Simulation summary

When La substituting for Ti in Ti3AlC (Pm-3m) (1 in 24) is calculated with DFT-PBE (remark: doubtful: it includes the strain energy of another functional's geometry), the substitution energy is 3.51 eV.
We ran DFT-PBE on a neutral Ag interstitial in AgGaSbCl (R3m) (28-atom cell) and found that its largest shift of a host atom is 2.017 Å.